Computed values

Calculations on the band of the bend of GeH bonded to Ge and two Si (4 modes per cell) at the reacting site before the step BH3(g) + H* → BH2* + H2(g) (at a surface Ge atom next to Ge) on H-covered Si(001)-2×1 (2.4 nm² cell) with DFT (PBEsol) (remark: not checked against measurements; rough, from few k-points) yield an infrared intensity (per cell, summed over both in-plane directions) of 1300 km/mol.
With rev-vdW-DF2, we obtain for the band of the antisymmetric C-H stretch of CH3 bonded to N (the highest in wavenumber of 3 such; one mode per cell) at the reacting site after the step O-H* + Mo(NtBu)2(NMe2)2 → O-Mo(NtBu)2(NMe2)* + HNMe2 on SiO2(101) (α-cristobalite, 4.9 single silanols/nm²) (1.6 nm² cell) (remark: not checked against measurements; the product may have lower forms) an infrared intensity (per cell, field normal to the surface) of 1.6 km/mol.
Calculations on the band of the symmetric N-H stretch of NH2 bonded to Si (one mode per cell) at the reacting site after the step Mo(CO)6 → Mo(CO)5* + CO on β-Si3N4(0001) with 6.0 NH2 and 6.0 NH per nm² (1.5 nm² cell) with rev-vdW-DF2 (remark: not checked against measurements; the product may have lower forms) yield an infrared intensity (per cell, field normal to the surface) of 0.9 km/mol.